First-principles data

[DD-r2SCAN] hexagonal La2O3 (space group P-3m1), Al on La's site next to F on O's site, in its lowest form at each charge (remark: the supercell may bias an open shell's anisotropy; unreliable, as a carrier is only weakly bound; not checked against measurements): lowest eigenvalue of the elastic dipole tensor in charge state 0 (positive for lattice expansion) = -8.8 eV, intermediate eigenvalue of the elastic dipole tensor in charge state 0 (positive for lattice expansion) = -6.5 eV, maximum eigenvalue of the elastic dipole tensor Pij for q = 0 (positive = expansive) = 1.3 eV
[r2SCAN+rVV10//rev-vdW-DF2] solid Ti(C14H19)Cl3 (C14H19 has SMILES CC1=C(C)C(C)c2c1c(C)[c-](C)c2C), molecular crystal, space group P212121, 4 formula units per primitive cell (remark: the same calculation in rev-vdW-DF2 missed its lab check on differences between like compounds): E_sub (no ZPE or thermal corrections) = 128.9 kJ mol⁻¹, estimated sublimation enthalpy ΔH_sub at 298 K (static ΔE_sub − 2RT) = 124.0 kJ mol⁻¹
[unimolecular rate theory on ωB97M(2)//PBE0-D3(BJ)] gaseous AlH2(CH3O), 10 Pa in 100 Pa of N2 (remark: the same calculation in ωB97M-V missed its lab check on main-group rates): log10 of the summed rate of all one-step unimolecular decomposition pathways in s⁻¹ at 100 °C = -14.5, log10 of the summed rate of all one-step unimolecular decomposition pathways in s⁻¹ at 200 °C = -8.3, log10 of the summed rate of all one-step unimolecular decomposition pathways in s⁻¹ at 300 °C = -4.5, log10 of the summed rate of all one-step unimolecular decomposition pathways in s⁻¹ at 400 °C = -1.9, T(k_tot = 0.01 s⁻¹) for one-step unimolecular decomposition = 395 °C
[r2SCAN-D4//PBE0-D3(BJ)] gas-phase reaction Hf(MeCp)2Me(OMe) + HF → Hf(MeCp)2F(OMe) + CH4: reaction enthalpy change, ΔH_rxn (298 K) = -217.2 kJ mol⁻¹
[HSE06 ΔSCF on r2SCAN geometries] amorphous indium gallium zinc oxide with an atomic ratio of In:Ga:Zn = 1:3:6, Zn atom (neighbours O at 1.93, 1.97 and 2.00 Å; H at 1.67 Å; nearest metal Zn at 2.80 Å; 1.67 Å from the defect) at interstitial H (charge -1; as H on metal; nearest metals Zn at 1.7 Å, In at 1.9 Å, Zn at 2.8 Å, Zn at 2.9 Å and Zn at 3.2 Å) (remark: not checked against measurements; a learned potential made the glass; usually not the lowest form at this charge; without the cell's charged background, about 0.2 eV higher per unit of positive charge): ΔEB(Zn 2p) with respect to the pristine-film Zn average = 0.16 eV
[rev-vdW-DF2//r2SCAN+rVV10] bare Mo(110), reaction [C5H7O2]* + MoCl5 → Cl* + [C5H7O2]MoCl4* at a full inhibitor layer of acetylacetone (enol) (bound by Hacac → C5H7O2* + ½ H2; 3.3 per nm²), 1.54 nm² cell (remark: not checked against measurements; from a constrained structure, not a true saddle): ETS − E(separated reactants) = -0.08 eV
[LAK] lanthanum on hafnium's site in a stack of monoclinic HfO2(010) sandwiched between W(110) electrodes, 10.5 Å from the electrode's outer plane at interface 1, in the monoclinic HfO2, at a site bonded to 7 O, 9.4×10¹³ per cm² (remark: one site in one model): equilibrium defect charge state at the electrode's Fermi level = -1 e, electron transfer to the electrode from the defect (QTAIM/Bader), number of electrons = -0.30, Bader charge of the La atom = 2.17 e
[rev-vdW-DF2//r2SCAN+rVV10] non-crystalline TiO2 with 4.1 surface OH groups per square nanometer, reaction O-H* + MoO2Cl2 → O-MoO2Cl* + HCl at a full inhibitor layer of 3-hexyne (bound by hexyne + H* → C6H11*; 2.7 per nm²), 1.46 nm² cell (remark: not checked against measurements; one patch of a glass that a learned potential made; the separated products may be too high): ΔEr for non-interacting reactants going to non-interacting products = 0.10 eV